Q: What does DFT (r2SCAN) give for Ba2Pd6GaB (space group R-3m)?
A: The average QTAIM charge of Ba is 1.26 e, the average QTAIM charge of Pd is -0.47 e, the average QTAIM charge of Ga is 0.21 e and the average QTAIM charge of B is 0.07 e.

Q: What does DFT (r2SCAN) give for MnPt3 (space group I4/mmm)?
A: The calculated band-gap energy (incl. SOC) is 0.00 eV.

Task: estimate the DFT (r2SCAN) result for LaGdIn6 (space group P4/mmm).
Answer: cell volume per atom 26.0 Å^3/atom

Q: What does r2SCAN+U give for CaMg6MnO8 (space group P4/mmm)?
A: The band-gap shift per unit pressure is 26.6 meV/GPa, the calculated dE_g/d ln V is -4.08 eV, the relative change in magnetic moment per unit volumetric strain, (dM/M)/(dV/V) is 0.09 and the K is 153 GPa.

Task: estimate the DFT (r2SCAN) result for TaNiIr (space group Cmcm).
Answer: Ni quadrupolar coupling magnitude 7.90 MHz and highest ν_NQR(Ni) 4.19 MHz

Task: estimate the r2SCAN+rVV10 result for Ag3NpCl8 (space group R-3m).
Answer: occupied Cl 3p band center relative to the Fermi level -2.84 eV

Q: What does r2SCAN shifted to the HSE06 gap give for Gd(SeO3)F (space group P-1)?
A: The principal refractive index at 589 nm (19° from a) is 1.64, the principal refractive index at 589 nm (axis inclined 7° to c) is 1.76 and the n (λ = 589 nm, E at 9° to b) is 1.81.

Q: What does DFT (r2SCAN) give for MgTiAuZn (space group F-43m)?
A: The CIELAB lightness L* is 73, the a* (CIELAB colour) is 5, the CIELAB yellow-blue coordinate b* is 3 and the C* is 6.

Q: What does r2SCAN+rVV10 give for RbKZn2BiAs (space group P3m1)?
A: The 4p orbital population per As atom (occupied states) is 4.6 and the occupied As 4p band center relative to the Fermi level is -2.43 eV.

Q: What does DFT (r2SCAN) give for KYC8O8 (space group P4/mcc)?
A: The electron band mass is 1.40 m0.

Q: What does r2SCAN+U give for Ba3MnSb2O9 (space group P-3m1)?
A: The E_hull is 0.0 meV per atom, the theoretical density is 6.76 g/cm^3 and the SOC-corrected formation energy is -2.475 eV/atom.

Task: estimate the DFT (r2SCAN) result for ordered Ta0.75Nb0.25Mn2 (space group P3m1).
Answer: cell volume per atom 14.4 Å^3/atom

Task: estimate the DFT (r2SCAN) result for Mg6Pd2Au (space group P42/mnm).
Answer: g(E_F) 0.28 per eV per atom

Q: What does DFT (r2SCAN) give for MnAu3In (space group P21/m)?
A: The maximum sphere-projected spin moment is 4.16 μ_B.

Task: estimate the DFT (r2SCAN) result for Na2Am(CO3)(PO4) (space group P21/m).
Answer: electron effective mass for density of states calculations 8.3 m0, effective conduction band density of states (300 K) 6e+20 cm^-3, energy separation to the next conduction band of the same spin 0.00 eV, separation between the spin-up and spin-down conduction band minima 2.30 eV, hole effective mass 5.5 m0 and hole DOS effective mass 4.9 m0

Task: estimate the r2SCAN+U+rVV10 shifted to the HSE06 gap result for ScInVCl6 (space group P-31c).
Answer: energy at which direct absorption first reaches 1 per micrometre 3.17 eV, calculated E_onset − E_g 0.05 eV, energy at which direct absorption first reaches 10 per micrometre 3.31 eV, direct optical absorption coefficient α at λ = 589 nm 0.00 per μm and ideal PCE at 0.5 μm absorber thickness (direct transitions only) 2.1 %

Task: estimate the DFT (r2SCAN) result for MnNi4Al3 (space group R-3m).
Answer: relative change in magnetic moment per unit volumetric strain, (dM/M)/(dV/V) 0.55 and K 169 GPa

Q: What does hybrid DFT (HSE06) give for Ba2NpCl8 (space group C2/m)?
A: The calculated lowest direct bandgap is 2.79 eV.

Task: estimate the DFT (r2SCAN) result for Sc3RhCu2 (space group P-3m1).
Answer: Sc 3d projected DOS at the Fermi level (states/eV per Sc atom) 0.69, Rh 4d projected DOS at the Fermi level (states/eV per Rh atom) 0.25 and Cu 3d projected DOS at the Fermi level (states/eV per Cu atom) 0.12

Q: What does DFT (r2SCAN) give for Rb2Pb(CO3)2 (space group R-3m)?
A: The E_hull is 16 meV per atom, the cohesion energy is 5.02 eV/atom, the theoretical density is 4.66 g/cm^3 and the SOC-corrected formation energy is -1.665 eV/atom.

Task: estimate the DFT (r2SCAN) result for KScSnF6 (space group P3).
Answer: electron band mass 1.40 m0

Task: estimate the DFT (r2SCAN) result for Ta4NbMo3 (space group Pmmm).
Answer: CIELAB lightness L* 76, a* (CIELAB colour) 3, CIELAB yellow-blue coordinate b* 0.00 and C* 3

Task: estimate the r2SCAN+rVV10 result for K3Pm2YSe6 (space group C2/m).
Answer: electron effective mass for density of states calculations 1.4 m0, effective conduction band density of states (300 K) 4e+19 cm^-3, energy difference between the first and second conduction bands 0.36 eV, hole effective mass 0.73 m0, hole DOS effective mass 1.4 m0 and effective DOS N_v (T = 300 K) 4.1e+19 cm^-3

Q: What does r2SCAN+U give for Tl2Fe(SO4)2·6H2O Tutton salt?
A: The ΔE to next VB (same spin) is 0.00 eV and the E_VBM − E_VBM(opposite spin) is 1.41 eV.